Calculated properties

[r2SCAN+rVV10] carbon-doped oxide (SiCOH) with one CH3 per Si (amorphous Si₂₂C₂₂O₃₃H₆₆ model), reaction Si-CH3 + H2 → Si-H + CH4 of one molecule with one Si-CH3 bond, once the molecule has reacted with one 1.85 Å bond taken as typical, where the attacked silicon was bonded to 3 O and 1 C and the departing carbon to 3 H and 1 Si, making angles of 110°, 111° and 112° with the bond (remark: the glass is a bond-switching model): d(Si–H) between the attacked atom and the attacking atom from the molecule = 1.48 Å
[r2SCAN+rVV10] a-SiCN:H (39 at.% H, Si₃₆N₂₂C₂₈H₅₄), reaction Si-H + H2 → Si-H + H2 of one molecule with one Si-H bond, at one 1.49 Å bond picked for a low transition state, with the attacked Si bonded to 1 H, 2 N and 1 C, and the leaving H to 1 Si, in the product (remark: the glass is a bond-switching model): d(Si–H) between the attacked atom and the attacking atom from the molecule = 1.49 Å